wurtzite AlN, vacancy-Hf pair (V(N)–Hf(Al)), charge -1, spin 1/2, about C1 symmetry, nucleus: Al with 4 N at 1.87 to 1.90 Å, 5.3 Å from the atom with the most spin by PBEsol on HSE06 geometries -> ²⁷Al quadrupolar coupling constant -2.31 MHz, N↑ − N↓ in the atom's Voronoi cell 0.011 electrons
alpha-Al2O3 [R-3c, No. 167], Y-C pair (Y(Al)–C(Al)), charge +2, spin 1/2, about C1 symmetry, nucleus: Al with 5 O at 1.80 to 1.95 Å, 1.85 Å from the atom with the most spin by PBEsol on HSE06 geometries -> ²⁷Al quadrupolar coupling constant 6.25 MHz, N↑ − N↓ in the atom's Voronoi cell -0.002 electrons